{"formula": "BF3 adsorbed on amorphous SiO2 with 4.1 OH per nm²", "case": "coverage 0.69 per nm², reacted: split into BF2 (on O) and F (on Si), 1 B-F bond opened", "xc": "rev-vdW-DF2//r2SCAN+rVV10", "remark": "the same calculation in r2SCAN+rVV10 missed its lab check; one small patch, and a learned potential made the glass; the surface is metastable, as it has a lower form; other products may be lower", "reactive adsorption energy relative to the gas-phase molecule (negative = exothermic) [eV]": -1.27}
{"formula": "SiCl2N(C(CH3)(NCH3))(CH3)* → Me-amd* + SiCl2* on the Ni/Si-terminated NiSi(111) surface", "case": "Me-amd: N,N'-dimethylacetamidinate", "xc": "optB88-vdW//rev-vdW-DF2", "remark": "the same calculation in rev-vdW-DF2 missed its lab check", "reaction barrier measured from the adsorbed reactant [eV]": 0.61}
{"formula": "polar orthorhombic HfO2 (space group 29) with cation-site Al at 12.5% and compensating O vacancies on 3.12% of the O sublattice", "case": "Hf28Al4O62 SQS (one configuration), (001) film, in-plane strain 0% biaxial, single domain, long axis labelled 1, polarization axis labelled 3 with its sense taken from the fluorite parent", "xc": "DFT (PBEsol)", "remark": "not checked against measurements; a more distorted form of the stress-free polar phase is lower", "elastic stiffness coefficient c44 (Voigt notation) [GPa]": 79, "elastic stiffness coefficient c55 (Voigt notation) [GPa]": 45, "elastic stiffness coefficient c66 (Voigt notation) [GPa]": 95}
{"formula": "NbSi2", "sg": "P6222", "case": "off-center substitutional P at the Nb site", "xc": "DFT (PBEsol)", "remark": "not checked against measurements", "formation energy above that of the most favorable P site, at the Nb-rich extreme where the formation energy of a native defect falls to zero [eV]": 6.62, "formation energy above that of the most favorable P site, at the Si-rich extreme where the formation energy of a native defect falls to zero [eV]": 0.07, "defect formation energy relative to the lowest-energy P site, with chemical potentials halfway between their extremes [eV]": 3.35}
{"formula": "SiO2 on the (001) surface of Si0.75Ge0.25 constrained in plane to the silicon lattice", "case": "Si atom (bonded to 3 O at 1.58 to 1.63 Å and 1 F at 1.59 Å; bonded to the added F; 4.4 Å into the amorphous SiO2 from the interface) at an O vacancy with added F (charge -1; 3.8 Å into the amorphous SiO2 from the interface) in a stack", "xc": "r2SCAN ΔSCF on HSE06 geometries", "remark": "atoms' shifts narrowly missed their lab check; one small model of the interface; the alloy is an ordered stand-in; the frozen core made Si's shifts 12% too large in test molecules", "defect-induced shift in the Si 2p binding energy of the same atom [eV]": 0.06}
{"formula": "the gas-phase dissociative electron attachment e⁻ + InBrI → InI⁻ + Br", "xc": "PBE0-D3(BJ)//ωB97X-D3(BJ)", "remark": "not checked against measurements", "thermodynamic threshold energy at 0 K [eV]": 0.92}
{"formula": "dissociation step MoO(NH)(OH)(ad) → MoO(OH)(ad) + NH(ad) on β-Mo2N(001) with mixed Mo/N termination", "xc": "harmonic transition-state theory on RPBE//rev-vdW-DF2", "log10 of the forward rate coefficient in s⁻¹ at 200 °C": 2.8, "log10 of the forward rate coefficient in s⁻¹ at 300 °C": 4.5, "log10 of the forward rate coefficient in s⁻¹ at 400 °C": 5.7, "log10 k_b (s⁻¹ per site, unit coverages) at 300 °C": 1.8}
{"formula": "gaseous SnF(OH)3", "case": "name: fluorotrihydroxotin", "xc": "ωB97X-D3(BJ)", "interatomic distance d(Sn-F) [Å]": 1.911, "distance from the tin centre to a ligand oxygen atom [Å]": 1.927, "smallest ∠(F–Sn–O) [°]": 104, "largest fluorine–tin–oxygen bond angle [°]": 110, "smallest O–Sn–O bond angle [°]": 107, "largest O–Sn–O bond angle [°]": 113}